formula, symmetry, case, method, remark, result
single gas-phase pair of neutral In and Ir atoms, -, "b = 0 trajectory on the lowest electronic state found, as a function of relative translational energy", scalar-relativistic Hartree-Fock, "not checked against measurements; lacks spin-orbit coupling, which matters here", distance of closest approach at 1 eV 2.191 Å; distance of closest approach at 3 eV 2.033 Å; distance of closest approach at 10 eV 1.799 Å; distance of closest approach at 30 eV 1.550 Å; distance of closest approach at 100 eV 1.257 Å
antiparallel bilayer of GaSe-type AlS on H-MoTe2 in AbA AccA stacking, -, "atomic planes listed from the bottom, A/B/C for anions, layers strained to share one in-plane unit cell", optB86b-vdW, not checked against measurements; sensitive to the choice of valence shells, energy relative to AbA BaaB stacking 67.23 meV per unit cell; d_int (distance between the layers' facing atomic planes) 3.928 Å
reaction Rh(acac)(cod)* → Rh(cyclo[CH2CH2CHCHCH2CHCHCH])(acac)* + H* on Rh(211), -, "acac: acetylacetonate, cod: 1,5-cyclooctadiene", RPBE//rev-vdW-DF2, this method puts whole depositions too far uphill, reaction energy at infinite separation of the adsorbed species -1.10 eV
"freestanding (001)-oriented ZrO₂ thin film 6 cation layers thick, cut from the ferroelectric orthorhombic Pca2_1 phase", -, "c as the polar axis, biaxial strain of -1.5%, no adsorbates, positive and negative faces defined by the unrelaxed slab's polarization", HSE06 on r²SCAN+rVV10 geometries, not checked against measurements, ΔE_bulk of the parent crystal at the same strain vs. the strain-free m-phase (P21/c) 81.1 meV per cation
vacant O site near the boundary between non-crystalline HfO₂ and non-crystalline InGaZnO₄, -, "distance to interface 2 = 6.5 Å, in a-InGaZnO₄, nearest neighbors 1 × Ga, 1 × In, 1 × Zn", HSE06, one site in one model; a nearby site is lower; a lower state of another sort isn't counted; a lower structure may be missing; this method missed its lab check, "Hubbard U of the defect level, U_eff, with q = +1 as the middle charge state -1.07 eV"
the gas-phase dissociative ionization e⁻ + GeH(OMe)2 → Ge(OMe)2 + H⁺ + 2 e⁻, -, -, ωB97M-V//ωB97X-D3(BJ), not checked against measurements, minimum energy thermochemically required for the reaction at 0 K 14.47 eV
the (21-32) twin boundary in hcp Ru, -, -, RPBE, the same calculation in r2SCAN missed its lab check, grain boundary energy 1.864 J/m^2
amorphous SiOCN with 11% H (modelled as Si40O40N18C10H14), -, "one NH3 molecule, at one cell's bottleneck, in a ring of 7 Si, 2 N and 5 O atoms, centred 1.31 Å from the nearest atom of the undisturbed glass, closest contact H to O 1.53 Å, at the transition state", r²SCAN+rVV10, the glass is a bond-switching model, "ω_harm of the guest (7th highest mode, fixed host) 950 1/cm; ω_harm of the guest (8th highest mode, fixed host) 750 1/cm; ω_harm of the guest (9th highest mode, fixed host) 590 1/cm; ω_harm of the guest (10th highest mode, fixed host) 440 1/cm; ω_harm of the guest (11th highest mode, fixed host) 240 1/cm"
cassiterite (O₂Sn), -, "Au_Sn, defect charge +1, conc. 1E20 cm-3, w/o free-carrier scattering, directional avg.", HSE06 (partly with r²SCAN force constants) + T-matrix and Boltzmann transport, the same calculation in r2SCAN missed its lab check on dopants that give free carriers; the defect's scattering is probably a little low, lattice thermal conductivity κL at 300 K including only the force-constant perturbation of the defect 42.1 W/(m K)
"a-InGaZnO₄ (low density, 4.75 g/cc)", -, "Ga atom (bonded to 4 O at 1.83 to 1.89 Å), non-defective cell, melt-quench realization 8", HSE06 on r²SCAN geometries, such values missed their lab check; a learned potential made the glass, ⁷¹Ga quadrupole coupling C_Q (eQV_zz/h) -18.5 MHz
non-crystalline Ga₂O₃, -, "Ga atom (neighbours O at 1.84, 1.87 and 1.90 Å; nearest metal Ga at 3.07 Å; 1.71 Å from the defect) with the most spin in its sphere at an O vacancy holding one H (charge 0; as H on metal; the missing O was bonded to 3 Ga; nearest metals Ga at 1.7 Å, Ga at 1.9 Å, Ga at 2.5 Å, Ga at 3.3 Å and Ga at 3.3 Å)", r²SCAN, not checked against measurements; a learned potential made the glass; this method's Ga and In couplings were 30 to 70% too small in two measured radicals; the isotropic part lacks core polarization; this form is never the stable one in HSE06, a_iso for ⁶⁹Ga 3974 MHz; ⁶⁹Ga principal hyperfine coupling (smallest in magnitude) 3888 MHz; gallium-69 principal hyperfine parameter A of intermediate magnitude 3888 MHz; principal ⁶⁹Ga hyperfine coupling constant of largest magnitude 4145 MHz
amorphous Ta₂O₅ surface bearing 4.7 OH groups per nm², -, "reaction [C4H9O3P]H* + Ru(EtCp)2 → [C4H9O3P]Ru(EtCp)* + EtCpH (Ru(EtCp)2 = bis(ethylcyclopentadienyl)ruthenium) at a full inhibitor layer of butylphosphonic acid (bound by BuPO3H2 + OH* → PC4H10O3* + H2O; 4.7 per nm²), less one molecule per cell,, supercell area of 1.27 nm²", ωB97M-V//r²SCAN+rVV10, "not checked against measurements; from a constrained structure, not a true saddle; one patch of a glass that a learned potential made; the reference layer relaxed to a lower form; the slab has a lower form", saddle-point energy relative to the isolated reactants 0.44 eV; activation energy from the adsorbed state 1.32 eV
reaction H₂O + Al(OH)₂(OAlF₂(H₂O))(H₂O) → AlF₂(OH)(H₂O) + Al(OH)₃(H₂O) in water, -, "undissociated species, c = 1 mol/L, pure H2O as implicit solvent only", DLPNO-CCSD(T)/CBS//B3LYP-D4 plus ωB97M-V/SMD solvation, checked against only a few measurements, Gibbs free energy change for the reaction at 25 °C 34.4 kJ/mol
A7 P, "R-3m, rhombohedral", r2SCAN lattice parameters and atomic positions, GGA-PBEsol, "without dispersion, so weakly bound layers or chains may lie too far apart", ballistic conductance per unit area across the (0001) plane 0.243 ×10¹⁵ S/m²; ballistic conductance per unit area across the (10-10) plane 0.256 ×10¹⁵ S/m²; ballistic conductance per unit area across the (11-20) plane 0.260 ×10¹⁵ S/m²; ballistic conductance per unit area across the (10-11) plane 0.259 ×10¹⁵ S/m²
gas-phase dissociative ionization e⁻ + Ga(OMe) → Ga⁺ + OCH3 + 2 e⁻, -, -, B2GP-PLYP-D3(BJ)//ωB97X-D3(BJ), not checked against measurements, minimum energy thermochemically required for the reaction at 0 K 10.10 eV
α-cristobalite SiO2(101) with 4.9 single silanols per nm², -, "reaction O-SiH2(NEt2)* + H → O-SiH2(NEtCHMe)* + H2 (hydrogen abstraction by a radical; following O-H* + SiH2(NEt2)2 → O-SiH2(NEt2)* + HNEt2; the grafted Si is bonded to one O of the surface), 1.63 nm² cell", r²SCAN+rVV10, -, "E_HOMO (slab, vs. vacuum, after reaction, any gas product removed) -3.83 eV; lowest unoccupied energy level of the product slab with respect to vacuum, without any gaseous by-product -1.45 eV; shift in the cell's dipole toward the vacuum after the step and purge of any gaseous product, referenced to the pre-step surface -0.11 e Å"